First-principles data

HSE06 ΔSCF predicts that a Si atom (bonded to 4 C at 1.84 to 1.92 Å; bonded to the added C; 5.7 Å into the 4H-SiC from the interface at the Si face (0001) of 4H-SiC) at interstitial C (charge +2; 6.8 Å into the 4H-SiC from the interface at the Si face (0001) of 4H-SiC) in a stack of SiO2 on polar 4H-SiC surfaces (remark: atoms' shifts narrowly missed their lab check; one small model of the interface; the frozen core made Si's shifts 12% too large in test molecules) has an E_B(Si 2p, with defect) − E_B(Si 2p, same atom without defect) of 1.39 eV.
r²SCAN ΔSCF on HSE06 geometries gives a Si atom (bonded to 3 Si at 2.32 to 2.36 Å and 1 Ge at 2.41 Å; 3.8 Å from the defect's centre; 7.7 Å into the Si0.75Ge0.25 from the interface) at a Ge vacancy (charge -2; 7.7 Å into the Si0.75Ge0.25 from the interface) in a stack of Si0.75Ge0.25(001)/SiO2 heterostructure with the Si0.75Ge0.25 epitaxially strained to Si (remark: atoms' shifts narrowly missed their lab check; one small model of the interface; the alloy is an ordered stand-in; the frozen core made Si's shifts 12% too large in test molecules) an E_B(Si 2p, with defect) − E_B(Si 2p, same atom without defect) of -0.77 eV.
HSE06 ΔSCF on r²SCAN geometries predicts that substitutional La on the Hf site next to substitutional Si on the Hf site in m-HfO2 (charge -1, atom: Si with 4 O at 1.63 to 1.70 Å, part of the defect) (remark: such values missed their lab check; the frozen core may make Si's shifts 10 to 20% too large) has a Si 2p core-level binding energy shift relative to substitutional Si on the Hf site in charge state 0 of -0.36 eV.
r²SCAN ΔSCF predicts that substitutional O on the C site next to interstitial H in 4H-SiC (4H polytype, charge -1, on the C site with 4 Si at 1.89 Å, atom: Si with 1 H at 1.63 Å, 1 O at 1.70 Å and 3 C at 1.86 to 1.94 Å, 1.6 Å from the defect) (remark: such values missed their lab check; the frozen core may make Si's shifts 10 to 20% too large) has a Si 2p binding energy shift with respect to the corresponding site in the pristine bulk of 0.03 eV, a Si 2p BE shift referenced to the mean over Si sites in the pristine host of 0.05 eV, an initial-state component of the silicon 2p XPS chemical shift, referenced to the same crystallographic site in the defect-free host of -0.01 eV and a ΔE_B(Si 2p) due to final-state effects (vs. the same site in the pristine host) of 0.04 eV.
PBEsol ΔSCF on HSE06 geometries gives a Si atom (bonded to 1 H at 1.50 Å, 2 O at 1.63 to 1.65 Å and 1 Si at 2.41 Å; bonded to the added H; 0.4 Å into the amorphous SiO2 from the Si/SiO2 interface at the channel's upper face) at interstitial H (charge -1; 1.4 Å into the amorphous SiO2 from the Si/SiO2 interface at the channel's upper face) in a stack of HfO2/SiO2 on Si(001) (remark: atoms' shifts narrowly missed their lab check; one small model of the interface; the frozen core made Si's shifts 12% too large in test molecules) an E_B(Si 2p, with defect) − E_B(Si 2p, same atom without defect) of -0.30 eV, a Si 2p chemical shift due to initial-state effects, relative to the same atom in the defect-free system of -0.54 eV and a contribution of final-state screening to the silicon 2p XPS shift compared with the same atom without the defect of 0.24 eV.
PBEsol ΔSCF on r²SCAN geometries predicts that substitutional Ga on the Ge site next to substitutional Si on the Ge site in rutile GeO2 (charge -1, atom: Si with 6 O at 1.75 to 1.86 Å, part of the defect) (remark: such values missed their lab check; the frozen core may make Si's shifts 10 to 20% too large) has a Si 2p core-level binding energy shift relative to substitutional Si on the Ge site in charge state 0 of -0.47 eV.
HSE06 ΔSCF predicts that a Si atom (bonded to 4 O at 1.58 to 1.68 Å; 0.7 Å into the amorphous SiO2 from the interface) in a stack of rutile SnO2(101) covered with amorphous SiO2 (remark: atoms' shifts narrowly missed their lab check; one small model of the interface; the frozen core made Si's shifts 12% too large in test molecules) has a ΔE_B(Si 2p) referenced to the average line position inside the a-SiO2 layer of -0.44 eV.
HSE06 ΔSCF predicts that a Si atom (bonded to 2 Si at 2.33 Å and 2 Ge at 2.38 to 2.39 Å; 2.7 Å from the defect's centre; 7.8 Å into the Si0.5Ge0.5 from the interface) at interstitial H (charge -1; 7.5 Å into the Si0.5Ge0.5 from the interface) in a stack of pseudomorphic Si0.5Ge0.5/Si(001) (remark: atoms' shifts narrowly missed their lab check; one small model of the interface; the frozen core made Si's shifts 12% too large in test molecules) has an E_B(Si 2p, with defect) − E_B(Si 2p, same atom without defect) of -0.44 eV.
HSE06 ΔSCF predicts that a Si atom (bonded to 1 H at 1.45 Å and 3 O at 1.59 to 1.69 Å; bonded to the added H; 2.3 Å into the amorphous SiO2 from the SiO2/Hf0.5Zr0.5O2 interface nearest the channel's lower face) at interstitial H (charge -1; 2.5 Å into the amorphous SiO2 from the SiO2/Hf0.5Zr0.5O2 interface nearest the channel's lower face) in a stack of Hf0.5Zr0.5O2/SiO2 on Si(001) (remark: atoms' shifts narrowly missed their lab check; one small model of the interface; atoms move off their sites; the frozen core made Si's shifts 12% too large in test molecules) has an E_B(Si 2p, with defect) − E_B(Si 2p, same atom without defect) of -1.22 eV.
r²SCAN ΔSCF predicts that Si on B's site next to Si on B's site in h-BN (space group P63/mmc) (at the measured lattice, charge 0, atom: Si with 3 N at 1.74 to 1.75 Å and 1 B at 2.13 Å, part of the defect) (remark: such values missed their lab check; the frozen core may make Si's shifts 10 to 20% too large) has a Si 2p core-level binding energy shift relative to substitutional Si on the B site in charge state +1 of -2.62 eV, an initial-state contribution to the Si 2p core-level shift relative to substitutional Si on the B site in charge state +1 of -2.39 eV and a final-state relaxation contribution to the Si 2p BE shift (reference: Si on the B sublattice at charge +1) of -0.23 eV.
HSE06 ΔSCF gives a Si atom (bonded to 2 O at 1.58 to 1.66 Å and 2 N at 1.72 to 1.87 Å; 2.5 Å from the defect's centre; 1.4 Å into the amorphous Si2N2O from the interface) at a Si dangling bond (backed by two N and one O) (charge +1; 3.6 Å into the amorphous Si2N2O from the interface) in a stack of Si(001)–Si2N2O interface (remark: atoms' shifts narrowly missed their lab check; one small model of the interface; the frozen core made Si's shifts 12% too large in test molecules; includes this model's interface dipole) a Si 2p core-level shift relative to the mean binding energy inside defect-free Si of 4.36 eV.
HSE06 ΔSCF gives a Si atom (bonded to 4 O at 1.61 to 1.66 Å; 3.8 Å from the defect's centre; 0.8 Å into the amorphous SiO2 from the interface) at interstitial O (charge 0; 1.8 Å into the amorphous HfO2 from the interface) in a stack of amorphous SiO2 capped with amorphous HfO2 (remark: atoms' shifts narrowly missed their lab check; one small model of the interface; includes a wider rearrangement of the stack; atoms move off their sites; the frozen core made Si's shifts 12% too large in test molecules) a ΔBE(Si 2p) vs. the interior mean of defect-free amorphous SiO2 of 0.23 eV.
HSE06 ΔSCF predicts that a Si atom (bonded to 3 Si at 2.37 to 2.38 Å; 0.0 Å from the defect's centre; 1.2 Å into the Si from the interface) at a Si dangling bond (backed by three Si, a centre of the Pb family) (charge -1; 1.2 Å into the Si from the interface) in a stack of (111)Si/SiO2 structure (model no. 2) (remark: atoms' shifts narrowly missed their lab check; one small model of the interface; the frozen core made Si's shifts 12% too large in test molecules) has an E_B(Si 2p, with defect) − E_B(Si 2p, same atom without defect) of -1.52 eV.
PBEsol ΔSCF on r²SCAN geometries gives Si on La's site next to interstitial H in hexagonal La2O3 (space group P-3m1) (charge +2, atom: Si with 4 O at 1.65 to 1.67 Å, part of the defect) (remark: such values missed their lab check; the frozen core may make Si's shifts 10 to 20% too large) a Si 2p core-level binding energy shift relative to substitutional Si on the La site in charge state +1 of 0.11 eV.
r²SCAN ΔSCF on HSE06 geometries gives a Si atom (bonded to 3 O at 1.63 to 1.65 Å and 1 Si at 2.37 Å; 1.4 Å from the defect's centre; 5.6 Å into the amorphous SiO2 from the interface) at an O vacancy (charge 0; 5.7 Å into the amorphous SiO2 from the interface) in a stack of a-SiO2/a-InGaZnO4 stack (model 2) (remark: atoms' shifts narrowly missed their lab check; one small model of the interface; the frozen core made Si's shifts 12% too large in test molecules) an E_B(Si 2p, with defect) − E_B(Si 2p, same atom without defect) of -0.68 eV.
HSE06 ΔSCF gives a Si atom (bonded to 4 O at 1.60 to 1.74 Å; 2.9 Å from the defect's centre; 0.3 Å into the amorphous SiO2 from the interface) at an O vacancy (charge 0; 1.3 Å into the amorphous SiO2 from the interface) in a stack of β-Ga2O3(-201) capped with amorphous SiO2 (remark: atoms' shifts narrowly missed their lab check; one small model of the interface; the frozen core made Si's shifts 12% too large in test molecules) an E_B(Si 2p, with defect) − E_B(Si 2p, same atom without defect) of 0.18 eV.
r²SCAN ΔSCF predicts that substitutional Ca on the Al site next to substitutional Si on the Al site in α-Al2O3 (charge -2, atom: Si with 3 O at 1.67 to 1.74 Å, part of the defect) (remark: such values missed their lab check; the frozen core may make Si's shifts 10 to 20% too large) has a Si 2p core-level binding energy shift relative to substitutional Si on the Al site in charge state +1 of -3.90 eV, an initial-state contribution to the Si 2p core-level shift relative to substitutional Si on the Al site in charge state +1 of -3.83 eV and a final-state relaxation contribution to the Si 2p BE shift (reference: Si on the Al sublattice at charge +1) of -0.07 eV.
r²SCAN ΔSCF gives a Si atom (bonded to 1 H at 1.50 Å and 3 O at 1.60 to 1.71 Å; bonded to the added H; 2.6 Å into the amorphous SiO2 from the electrode's outer plane) at H on O's site (2.0 Å into the amorphous SiO2 from the electrode's outer plane) in a stack of sandwich of non-crystalline SiO2 between TiN(001) slabs (oxygen content raised by 1.7 atoms per nm²) (remark: atoms' shifts narrowly missed their lab check; one small model of the interface; the frozen core made Si's shifts 12% too large in test molecules) an E_B(Si 2p, with defect) − E_B(Si 2p, same atom without defect) of -0.59 eV.
r²SCAN ΔSCF on HSE06 geometries gives a Si atom (bonded to 4 Si at 2.34 to 2.62 Å; 0.6 Å from the defect's centre; 4.2 Å into the Si from the interface) at a Si vacancy (charge 0; 4.6 Å into the Si from the interface) in a stack of Si(001)–HfO2 interface (remark: atoms' shifts narrowly missed their lab check; one small model of the interface; atoms move off their sites; the defect has rebonded away from its first site; the frozen core made Si's shifts 12% too large in test molecules) an E_B(Si 2p, with defect) − E_B(Si 2p, same atom without defect) of 0.51 eV.